HfNiSi [P63mc] | HSE | calculated E_gap 0.00 eV
ScPSe [P4/nmm] | r²SCAN | Re(ε) at 633 nm 3.4 | ε2 at 633 nm 11
Cu2ZnHfS4 [I-42m] | r²SCAN | atomization energy per atom with SOC 4.32 eV per atom
C11H9FN2O3 [P-1] | r2SCAN+rVV10 | energy above the hull (EAH) 295 meV per atom | atomization energy per atom 5.10 eV per atom | theoretical density 1.63 g/cm³
K2U7O22 [Pbam, no. 55] | r²SCAN | U–O nearest-neighbor distance 1.77 angstrom | K–O nearest-neighbor distance 2.77 angstrom
KTcH2Br8 [P-1, no. 2] | r2SCAN+rVV10 | electron effective mass m* (in-plane) 2.2 mₑ | electron DOS effective mass 5.4 mₑ | effective conduction band density of states (300 K) 3.1e+20 cm^-3 | separation between the lowest conduction band and the next one of the same spin 0.94 eV | effective mass (holes) 7.5 mₑ | in-plane hole mass 6.6 mₑ
SiAs4Te7 [P-3m1, no. 164] | r2SCAN+rVV10 | energy spacing of the two uppermost valence bands 0.36 eV
Bi(SeO3)Cl [Pnma, no. 62] | HSE | calculated E_gap 4.95 eV
K3Tl4InBr8 [R-3m] | r2SCAN+rVV10 | mean Bader effective charge QB of K 0.84 e | mean Bader effective charge QB of Tl 0.67 e | mean Bader effective charge QB of In 0.71 e | mean Bader effective charge QB of Br -0.74 e
Rh7Pt3 [C2/m, no. 12] | r²SCAN | Fermi-level DOS including spin-orbit effects 1.48 per eV per atom | atomization energy per atom with SOC 5.25 eV per atom
La2NiPd4Ga3 [P-4m2, no. 115] | r²SCAN | unscreened Drude plasma energy 4.20 eV | lowest principal unscreened plasma frequency 2.89 eV | lowest bulk plasmon energy 11.53 eV | plasmonic FOM (−Re ε/Im ε) at 633 nm 0.67 | fraction of incident sunlight absorbed by an opaque specimen 36 % | T_lum (film thickness 10 nm) 36 %
Y6SbAs2S3 [C2/m, no. 12] | r²SCAN | G 54.5 GPa | Young modulus 134 GPa | Poisson coefficient 0.23 | theoretical density 5.25 g/cm³ | inverse volume compressibility 83.2 GPa | elastic anisotropy (universal index) 0.71
BiAlTeCl4 [I-4, no. 82] | r2SCAN+rVV10 | G 6.9 GPa | Young modulus 18.2 GPa | Poisson coefficient 0.33 | theoretical density 3.93 g/cm³ | inverse volume compressibility 17.2 GPa | elastic anisotropy (universal index) 0.47
Tl2UCl6 [C2/m] | HSE | calculated E_gap 3.19 eV
Cu8AlSi2 [Immm, no. 71] | r²SCAN | EFG tensor eigenvalue Vzz for Al -1.49 ×10²¹ V/m² | Al quadrupolar asymmetry parameter ηQ 0.50 | magnitude of CQ(Al) 5.30 MHz | highest nuclear quadrupole resonance frequency of aluminum 1.52 MHz | EFG tensor eigenvalue Vzz for Si 2.04 ×10²¹ V/m² | Si quadrupolar asymmetry parameter ηQ 0.86
Cs2Mg(SeO3)2 [R-3m, no. 166] | r²SCAN | mean Bader effective charge QB of Cs 0.87 e | mean Bader effective charge QB of Mg 1.78 e | mean Bader effective charge QB of Se 1.97 e | mean Bader effective charge QB of O -1.24 e
Ca4GaAl [F-43m, no. 216] | r²SCAN | E_form -0.28 eV per atom
LaAu8Al2 [P-1, no. 2] | r²SCAN | magnitude of CQ(Al) 5.21 MHz | highest nuclear quadrupole resonance frequency of aluminum 1.38 MHz
EuIr2B2 [Fddd, no. 70] | r²SCAN (remark: metallic, and in good metals electrons carry most of the heat) | Pugh ratio (K/G) 2.75 | longitudinal wave speed cL 4.75 km/s | vt 2.35 km/s | Debye-averaged speed of sound 2.64 km/s | θ_Debye 318 K | glass limit of κ_lat 0.86 W/m-K
Mg8Pt2Au [C2/m, no. 12] | r²SCAN | Fermi-level DOS including spin-orbit effects 0.35 per eV per atom
C8H20Br4N2Pb [P21/c, no. 14] | r2SCAN+rVV10 | hole effective mass along the c axis 0.44 mₑ | effective hole mass parallel to b 0.45 mₑ
Mg4Pd5In [P4/mmm] | r²SCAN | unscreened Drude plasma energy 7.11 eV | lowest principal unscreened plasma frequency 6.76 eV | lowest bulk plasmon energy 12.19 eV | plasmonic FOM (−Re ε/Im ε) at 633 nm 1.4 | fraction of incident sunlight absorbed by an opaque specimen 24 % | T_lum (film thickness 10 nm) 47 %
SrAu4Zn6 [P-6m2, no. 187] | r²SCAN | Au–Zn nearest-neighbor distance 2.59 angstrom | Sr–Au nearest-neighbor distance 3.31 angstrom
CsSn2(AsO4)3 [R-3c] | r²SCAN | energy above the hull (EAH) 0.0 meV per atom | atomization energy per atom 4.37 eV per atom | theoretical density 4.69 g/cm³ | formation energy per atom including spin-orbit coupling -1.598 eV per atom
PdVTe4 [Cm, no. 8] | r2SCAN+rVV10 | mean Bader effective charge QB of Pd -0.19 e | mean Bader effective charge QB of V 1.14 e | mean Bader effective charge QB of Te -0.24 e
MgTaCoIr [F-43m, no. 216] | r²SCAN | L* value 75 | redness (a*) 0.00 | b* -3 | chroma in the CIE L*a*b* colour space 3
TlAg2OsCl8 [P-1, no. 2] | r2SCAN+rVV10 | Os–Cl nearest-neighbor distance 2.30 angstrom | Ag–Cl nearest-neighbor distance 2.51 angstrom | Tl–Cl nearest-neighbor distance 3.16 angstrom
HfNbB2 [Amm2, no. 38] | r²SCAN | Re(ε) at 633 nm 5.4 | ε2 at 633 nm 19
ScAgAuZn [F-43m, no. 216] | r²SCAN | G 23.8 GPa | Young modulus 66.5 GPa | Poisson coefficient 0.40 | theoretical density 9.96 g/cm³ | inverse volume compressibility 111 GPa | elastic anisotropy (universal index) 2.6
Ca3AgAu3 [Imm2, no. 44] | r²SCAN | C44 20.4 GPa | C55 13.5 GPa | C66 30.2 GPa
AuCu3-type YSn3 [Pm-3m, no. 221] | r²SCAN | Y-4d N(EF) per eV per Y atom 0.59 | Sn-5s N(EF) per eV per Sn atom 0.12 | Sn-5p N(EF) per eV per Sn atom 0.45
Ag2ZnF6 [P21/c, no. 14] | r²SCAN | Zn–F nearest-neighbor distance 1.98 angstrom | Ag–F nearest-neighbor distance 2.10 angstrom